DFT results

At the r2SCAN meta-GGA level, the MoCaSr$_2$O$_6$ (11-3) surface (space group P2$_1$/c) shows a specific surface energy of 1.0 J/m2.